DFT results

Formula, Space group, System, Method, Remark, Result
AuAl, I4/mcm, -, HSE, -, N(E) within ~0.2 eV of EF 0.263 states/eV per atom
CdGePAs, Cc, "(010) surface, 12.4 Å film", r²SCAN, -, conduction band minimum below the vacuum level 4.4 eV
Al2GaP2Sb, "Imm2, no. 44", "Se(Sb), 1/5 substitution", HSE, -, calculated largest eigenvalue gap in the neighborhood of the Fermi level 1.655 eV; calculated energy of the lowest unoccupied state relative to the highest occupied state 0.000 eV
tetragonal SrTiO3, I4/mcm, "Mo substituting for Ti, 1 in 8", r²SCAN, -, substitution energy 4.2 eV
PtRhSi, "F-43m, no. 216", "neutral V(Si), 48-atom host supercell, chemical potentials taken from the elemental phases", r²SCAN, -, formation enthalpy 4.8 eV
Ga3Pt4Sr2Si, "C222, no. 21", -, r2SCAN+SOC, -, N(E) within ~0.4 eV of EF 0.418 states/eV per atom
Ag2La2O5, "C2/m, no. 12", -, SevenNet-0 (machine-learned potential), -, lowest optical phonon frequency at Γ (imaginary shown as negative) 61.82 1/cm
MgNaSb, "P4/nmm, no. 129", "Sc(Mg), 1/8 substitution", GGA-PBEsol, doubtful, total magnetic moment per cell 0.256 μB; maximum site-projected spin moment 0.057 μB